Calculated properties

## CsGeSbBr6 (space group P312)
r2SCAN results
bulk elastic modulus: 12 GPa

## TiCu2Ag2Al (space group Amm2)
PET-MAD-S 1.6 (machine-learned potential) results
bulk elastic modulus: 123 GPa

## Zr2AuB2 (space group Cmmm)
PBEsol results
bulk elastic modulus: 174 GPa

## NbV2Ga2 (space group C2/m)
PBEsol results
bulk elastic modulus: 164 GPa

## Na2MgSnSe4 (space group I-4)
r2SCAN results
bulk elastic modulus: 24 GPa

## Fe3Ni2Pt4 (space group Imm2)
EAM (force field) results
bulk elastic modulus: 196 GPa

## LaFe2Si (space group R3m)
PET-OMat-S (machine-learned potential) results
bulk elastic modulus: 85 GPa

## Co6NiCu3 (space group P3m1)
MACE-MPA-0 (machine-learned potential) results
bulk elastic modulus: 169 GPa

## Hg8MgCdSe8Te2 (space group C2)
PET-MAD-S 1.6+D3(BJ) (machine-learned potential) results
bulk elastic modulus: 47 GPa

## Co2Al3 (space group R-3m)
EAM (force field) results
remark: doubtful: it relaxed to a cell whose proportions differ from the given one's by over 8%
bulk elastic modulus: 92 GPa

## Fe3GaAl2 (space group P4/mmm)
PBEsol results
bulk elastic modulus: 192 GPa

## Sn3Ge3Si (space group Cm)
PET-MAD-S 1.6 (machine-learned potential) results
bulk elastic modulus: 53 GPa

## BaSrPt2Al3 (space group Cm)
PET-MAD-S 1.6 (machine-learned potential) results
bulk elastic modulus: 64 GPa

## Hg3InGa2Te3I3 (space group P31m)
MACE-MPA-0+D3(BJ) (machine-learned potential) results
bulk elastic modulus: 24 GPa

## Ga2Al2PSbAs2 (space group Pm)
PBEsol results
bulk elastic modulus: 68 GPa

## Ga4SiGeTe2 (space group I-4)
r2SCAN results
bulk elastic modulus: 55 GPa